Formula	Case	Method	Remark	Result
a-TiO$_2$ (4.1 OH/nm²)	reaction O-[C4H12NSi]* + TiCl4 → O-TiCl3* + [C4H12NSi]Cl* at a full inhibitor layer of bis(dimethylamino)dimethylsilane (bound by SiMe2(NMe2)2 + H* → SiC4H12N* + C2H7N; 2.0 per nm²), surface cell area 1.46 nm²	r2SCAN+rVV10	not checked against measurements; one patch of a glass that a learned potential made	transition-state energy (relative to the separated reactants) 0.32 eV; activation barrier (from the adsorbed state) 0.90 eV; reaction energy (from the separated reactants to the adsorbed products) -0.43 eV
amorphous Si$_{40}$C$_{44}$H$_{60}$ (SiC:H, [H] = 42 at.%)	reaction Si-Si + H2 → Si-H + H-Si of one molecule with one Si-Si bond, at one 2.4 Å bond picked as typical, with the attacked Si bonded to 3 C and 1 Si, and the leaving Si to 1 H, 1 C and 2 Si at angles of 106°, 107° and 115° to the bond	rev-vdW-DF2 on r2SCAN+rVV10 geometries	barely checked against measurements; the glass is a bond-switching model; other bonds change too; probably about 0.2 eV too low, to judge by coupled cluster on molecules; the highest of 2 saddles; a higher saddle may lie on the way	transition-state energy (relative to the free gas and the empty glass) 2.39 eV; activation barrier (from the molecule's lowest state beside the bond) 2.50 eV
amorphous HfO2 with 6.7 OH per nm²	reaction O-H* + HfCp2Me2 → O-Hf(C5H5)Me2* + CpH (HfCp2Me2 = bis(cyclopentadienyl)dimethylhafnium) at a full inhibitor layer of (dimethylamino)trimethylsilane (bound by SiMe3(NMe2) + H* → SiC3H9* + C2H7N; 2.5 per nm²), 1.19 nm² cell	HSE06-D3(BJ)//r2SCAN+rVV10	not checked against measurements; from a constrained structure, not a true saddle; one patch of a glass that a learned potential made	transition-state energy (relative to the separated reactants) 1.60 eV; activation barrier (from the adsorbed state) 2.47 eV; shift of the transition-state energy by the inhibitor (inhibited less uninhibited surface, each at its best site) 1.74 eV
amorphous SiO2 with 4.1 OH per nm²	reaction [CH3O3S]* + Ru(tmm)(CO)3 → [CH3O3S]Ru(tmm)(CO)2* + CO (Ru(tmm)(CO)3 = tricarbonyl(trimethylenemethane)ruthenium) at a full inhibitor layer of methanesulfonic acid (bound by MeSO3H + OH* → CH3SO3* + H2O; 3.4 per nm²), less one molecule per cell,, 1.45 nm² cell	rev-vdW-DF2//r2SCAN+rVV10	not checked against measurements; an unconfirmed saddle; one patch of a glass that a learned potential made; the slab has a lower form	transition-state energy (relative to the separated reactants) 1.29 eV; activation barrier (from the adsorbed state) 2.05 eV
bare W(110)	reaction Ru(C6H6)(chd) → C12H13Ru* + H* (by C-H scission; Ru(C6H6)(chd) = (benzene)(1,3-cyclohexadiene)ruthenium), 1.13 nm² cell	RPBE//r2SCAN+rVV10	r2SCAN+rVV10 missed its lab check on barriers	transition-state energy (relative to the separated reactants) -0.61 eV
organosilicate glass (SiCOH) with one methyl group to each Si (modelled as Si22C22O33H66)	reaction Si-CH3 + NH3 → Si-NH2 + CH4 of one molecule with one Si-CH3 bond, lowest found in a search over such bonds	r2SCAN+rVV10	barely checked against measurements; the glass is a bond-switching model; probably about 0.2 eV too low, to judge by coupled cluster on molecules; the molecule may have easier ways to react	transition-state energy (relative to the free gas and the empty glass) 1.67 eV
a-Ta$_2$O$_5$ (4.7 OH/nm²)	reaction O-H* + HfCl4 → O-HfCl3* + HCl at a full inhibitor layer of bis(dimethylamino)dimethylsilane (bound by SiMe2(NMe2)2 + H* → SiC4H12N* + C2H7N; 3.1 per nm²), less one molecule per cell,, surface cell area 1.27 nm²	ωB97M-V//r2SCAN+rVV10	not checked against measurements; one patch of a glass that a learned potential made; other bonds change too; the slab has a lower form	transition-state energy (relative to the separated reactants) -0.36 eV; shift of the transition-state energy by the inhibitor (inhibited less uninhibited surface, each at its best site) 1.01 eV; reaction energy (from the separated reactants to the separated products) -0.33 eV
bare copper(111)	reaction Hf(OtBu)4 → Hf(OtBu)3* + OtBu* (Hf(OtBu)4 = tetrakis(tert-butoxo)hafnium) at a full inhibitor layer of butanethiol (bound by BuSH → C4H9S* + ½ H2; 6.1 per nm²), less one molecule per cell,, surface cell area 1.48 nm²	r2SCAN+rVV10	not checked against measurements; a surface atom is drawn up, over an unknown barrier; from a constrained structure, not a true saddle	transition-state energy (relative to the separated reactants) 3.97 eV; activation barrier (from the adsorbed state) 4.85 eV; shift of the transition-state energy by the inhibitor (inhibited less uninhibited surface, each at its best site) 5.00 eV
bare ruthenium(0001)	reaction Ru(EtCp)(NC4H4) → Ru(EtCp)* + NC4H4* (Ru(EtCp)(NC4H4) = (ethylcyclopentadienyl)(pyrrolyl)ruthenium) at a full inhibitor layer of aniline (bound by aniline → C6H6N* + ½ H2; 1.9 per nm²), less one molecule per cell,, surface cell area 1.57 nm²	r2SCAN+rVV10	not checked against measurements	transition-state energy (relative to the separated reactants) -2.88 eV; activation barrier (from the adsorbed state) 0.77 eV; shift of the transition-state energy by the inhibitor (inhibited less uninhibited surface, each at its best site) 0.72 eV; reaction energy (from the separated reactants to the adsorbed products) -3.01 eV
amorphous Si$_3$N$_4$ surface with 4.3 NH$_2$ nm⁻² and 4.3 NH nm⁻²	reaction N-H* + HfCl4 → N-HfCl3* + HCl at a full inhibitor layer of dichlorodimethylsilane (bound by SiMe2Cl2 + H* → SiC2H6Cl* + HCl; 2.6 per nm²), less one molecule per cell,, surface cell area 1.16 nm²	optB88-vdW//r2SCAN+rVV10	not checked against measurements; from a constrained structure, not a true saddle; its edge-sharing tetrahedra may be unusually reactive; one patch of a glass that a learned potential made; the products lie above the transition state; the slab has a lower form	transition-state energy (relative to the separated reactants) -0.53 eV; shift of the transition-state energy by the inhibitor (inhibited less uninhibited surface, each at its best site) 0.70 eV
amorphous Si$_2$N$_2$O network	reaction Si-O + NH3 → Si-NH2 + H-O of one molecule with one Si-O bond, at one Si–O–Si linkage of 122°, 1.63 Å breaking bond selected for a low-energy saddle point, target Si bonded to 3 O and 1 N, leaving O to 2 Si	rev-vdW-DF2 on r2SCAN+rVV10 geometries	barely checked against measurements; a learned potential made the glass; probably about 0.2 eV too low, to judge by coupled cluster on molecules; the attacked bond doesn't fully break	transition-state energy (relative to the free gas and the empty glass) 0.47 eV; activation barrier (from the molecule's lowest state beside the bond) 1.44 eV
amorphous Al2O3 with 7.2 OH per nm²	reaction [C5HF6O2]* + Mo(CO)6 → [C5HF6O2]Mo(CO)5* + CO at a full inhibitor layer of hexafluoroacetylacetone (enol) (bound by Hhfac + OH* → C5HO2F6* + H2O; 2.7 per nm²), less one molecule per cell,, 1.11 nm² cell	HSE06-D3(BJ)//r2SCAN+rVV10	not checked against measurements; one patch of a glass that a learned potential made; the slab has a lower form	transition-state energy (relative to the separated reactants) 1.42 eV; activation barrier (from the adsorbed state) 1.81 eV; reaction energy (from the separated reactants to the adsorbed products) 1.31 eV; reaction energy (from the separated reactants to the separated products) 1.32 eV
hydroxylated monoclinic ZrO2(-111), with 4.5 bridging OH per nm²	reaction O-[C6H11]* + Ru(EtCp)2 → O-Ru(EtCp)* + [C6H11]EtCp (Ru(EtCp)2 = bis(ethylcyclopentadienyl)ruthenium) at a full inhibitor layer of 3-hexyne (bound by hexyne + H* → C6H11*; 3.0 per nm²), less one molecule per cell,, 1.33 nm² cell	ωB97M-V//r2SCAN+rVV10	not checked against measurements; from a constrained structure, not a true saddle; the reference layer relaxed to a lower form	transition-state energy (relative to the separated reactants) 2.75 eV; activation barrier (from the adsorbed state) 3.72 eV
amorphous Hf$_2$Si$_2$O$_5$N$_2$ network	reaction Si-O + H2O → Si-OH + H-O of one molecule with one Si-O bond, Si bonded to 3 O and 1 N is attacked and O bonded to 1 Si and 2 Hf leaves, its back bonds at 90° and 138° to the one 1.64 Å bond chosen for a low TS	PBE0-D3(BJ) on r2SCAN+rVV10 geometries	barely checked against measurements; a learned potential made the glass; other bonds change too; probably about 0.2 eV too low, to judge by coupled cluster on molecules; the search is unsure in glasses with a metal; the attacked bond doesn't fully break	transition-state energy (relative to the free gas and the empty glass) -0.04 eV
FSG (SiOF) with 7 at.% F (modeled as Si$_{36}$F$_8$O$_{68}$)	reaction Si-F + H2O → Si-OH + HF of one molecule with one Si-F bond, single 1.58 Å bond chosen as typical, d(Si–F) = 1.58 Å and d(Si–O) = 1.60, 1.62, 1.62 Å at the attacked Si, leaving F coordinated to 1 Si	PBE0-D3(BJ) on r2SCAN+rVV10 geometries	barely checked against measurements; the glass is a bond-switching model; probably about 0.2 eV too low, to judge by coupled cluster on molecules	transition-state energy (relative to the free gas and the empty glass) 1.02 eV; activation barrier (from the molecule's lowest state beside the bond) 1.40 eV
clean C54-TiSi$_2$(001)	reaction SiMe3(NMe2) → SiMe3* + NMe2* (with further changes of bonds; SiMe3(NMe2) = (dimethylamino)trimethylsilane), surface cell area 1.57 nm²	optB88-vdW//r2SCAN+rVV10	r2SCAN+rVV10 missed its lab check on barriers; the slab has a lower form	transition-state energy (relative to the separated reactants) -0.14 eV